{"compound": "Sc2CoRh3Sn2", "space_group": "No. 69", "system": "+3% uniaxial strain along [100], other dimensions held", "method": "r²SCAN", "remark": "doubtful", "E_strain [meV atom⁻¹]": 9.100}